First-principles data

Crystal; System; Functional; Result
gaseous AlH3(PMe3); name: trihydrido(trimethylphosphine)aluminium; ωB97M-V//ωB97X-D3(BJ); energy of the optimised cation (weakly bound fragments) relative to the cation at the neutral geometry -1.81 eV
gaseous Bi(OMe)3; name: trimethoxobismuth; ωB97M-V//ωB97X-D3(BJ); ΔE for cation relaxation from the neutral equilibrium structure -0.80 eV